In2GaAsPSb (P1, triclinic)
functional: CAM-B3LYP
calculated bandgap: 2.83 eV

RbKTl2Br4 (P2/m)
functional: PBEsol
calculated bandgap: 3.06 eV

HfSnPtSe6 (R3), -1.2% biaxial strain in the (0001) plane
functional: r2SCAN+D3(BJ)
calculated bandgap: 1.05 eV

InAl2NAs2 (P3m1, trigonal), +3% biaxial strain in the (0001) plane, other dimensions held
functional: r²SCAN
calculated bandgap: 0.00 eV

Zr2NbN3 (P-3m1, trigonal)
functional: LDA
calculated bandgap: 0.00 eV

Zn2SnTe2Se2 (P2, monoclinic), at 4 GPa
functional: HSE06
remark: doubtful: the k-points may have missed a band edge, or a crossing of bands
calculated bandgap: 0.54 eV

Ga3Al3Te2SeS3 (P31m, trigonal)
functional: rVV10
calculated bandgap: 0.97 eV

CdTiSeO6 (P312, trigonal)
functional: HLE16
calculated bandgap: 2.00 eV

Na3WO3F3 (R3)
functional: HSE06
calculated bandgap: 6.19 eV

La2OSeF2 (R-3m)
functional: MS1
calculated bandgap: 3.14 eV

YPt2Au3 (Imm2)
functional: HSE06
calculated bandgap: 0.00 eV

ordered ZnSe0.5S0.5 (P-4m2, tetragonal), 3 + 3 superlattice
functional: r2SCAN+D3(BJ)
calculated bandgap: 2.21 eV